Simulation summary

| Formula | Space group | Case | Method | Result |
|---|---|---|---|---|
| tetragonal LiMgBi | P4/nmm, #129 | - | r2SCAN meta-GGA | density of states within about 0.2 eV of the Fermi level 0.164 states/eV per atom; shear modulus (Hill average) 23.59 GPa; Young's modulus (Hill average) 58.48 GPa; elastic constant C11 71.68 GPa; elastic constant C12 26.35 GPa; elastic constant C13 19.30 GPa |
| CaF2-type CoSi$_{2}$ | - | -0.5% uniaxial strain along [111] | r2SCAN meta-GGA | density of states within about 0.2 eV of the Fermi level 0.320 states/eV per atom; mean Fermi velocity 7.926 10⁵ m/s; energy relative to the unstrained cell 0.260 meV/atom; uniaxial stress, positive in tension -1.335 GPa |